formula; space group; functional; remark; result
Mn4Si; Pm-3m; r2SCAN; -; "maximum on-site magnetic moment 4.89 Bohr magnetons; saturation magnetization 0.76 T; spin polarization ratio at the Fermi energy (absolute value) 9 %; energetic preference for ferromagnetism over the lowest-lying alternative ordering -133 meV per magnetic atom"
Ti2RuO; Pmm2; r2SCAN; the magnetic order is undecided; "maximum on-site magnetic moment 0.20 Bohr magnetons; saturation magnetization 0.00 T; spin polarization ratio at the Fermi energy (absolute value) 0.00 %; energetic preference for ferromagnetism over the lowest-lying alternative ordering -2 meV per magnetic atom"
Ti2Al7ZnCu10Se20; I-4; r2SCAN; the magnetic order is undecided; "maximum on-site magnetic moment 0.49 Bohr magnetons; saturation magnetization 0.01 T; spin polarization ratio at the Fermi energy (absolute value) 100 %; energetic preference for ferromagnetism over the lowest-lying alternative ordering 0.0 meV per magnetic atom"
Al4Pd3Fe; R3; r2SCAN; -; "maximum on-site magnetic moment 2.19 Bohr magnetons; saturation magnetization 0.00 T; spin polarization ratio at the Fermi energy (absolute value) 0.00 %; energetic preference for ferromagnetism over the lowest-lying alternative ordering -10 meV per magnetic atom"
Gd2RuO5; P21/c; r2SCAN+rVV10; the magnetic order is undecided; "maximum on-site magnetic moment 6.83 Bohr magnetons; saturation magnetization 0.24 T; spin polarization ratio at the Fermi energy (absolute value) 100 %; energetic preference for ferromagnetism over the lowest-lying alternative ordering -4 meV per magnetic atom"
Ru2VO7; P21/c; r2SCAN+rVV10; -; "maximum on-site magnetic moment 1.11 Bohr magnetons; saturation magnetization 0.00 T; energetic preference for ferromagnetism over the lowest-lying alternative ordering -85 meV per magnetic atom"
FeCoBa4N4; P4/mmm; r2SCAN; the magnetic order is undecided; "maximum on-site magnetic moment 2.07 Bohr magnetons; saturation magnetization 0.21 T; spin polarization ratio at the Fermi energy (absolute value) 100 %; energetic preference for ferromagnetism over the lowest-lying alternative ordering 0.0 meV per magnetic atom"
LuCoC; P4/mmm; r2SCAN; -; "maximum on-site magnetic moment 1.24 Bohr magnetons; saturation magnetization 0.00 T; spin polarization ratio at the Fermi energy (absolute value) 0.00 %; energetic preference for ferromagnetism over the lowest-lying alternative ordering -33 meV per magnetic atom"